First-principles data

interstitial O near the interface of Al2O3 on GaN(0001), 2.2 Å into the GaN from interface 1, the Ga face, (0001), of GaN against Al2O3, bonded to 4 Ga at charge +2, bonded to 3 Ga at charge -2 / r²SCAN (remark: one site in one model; includes a wider rearrangement of the stack; the defect moves or rebonds away from this site; its depth differs with its charge; the same calculation in HSE06 missed its lab check) / +2/+1 CTL relative to the GaN VBM: 0.46 eV / +1/0 CTL relative to the GaN VBM: 1.39 eV
N vacancy with added H and F near the interface of Si3N4 on the polar faces of GaN, GaN(0001)/a-Si$_3$N$_4$, Ga face, interface 1, distance 1.2 Å into a-Si$_3$N$_4$ / TASK (remark: one site in one model; one charge is only metastable; the same calculation in HSE06 missed its lab check) / +1/0 CTL relative to the GaN VBM: 4.45 eV / +1/-1 CTL relative to the GaN VBM: 3.32 eV
gallium dangling bond back-bonded to three N atoms with an Cl atom added, near the interface of SiO$_2$ on the polar faces of GaN, in the GaN, 0.6 Å away from interface 1 with SiO$_2$, gallium face (0001) / TASK (remark: one site in one model; a lower structure may be missing; the passivant doesn't stay bonded at the defect; the defect moves or rebonds away from this site; the same calculation in HSE06 missed its lab check) / 0/-1 CTL relative to the GaN VBM: 2.91 eV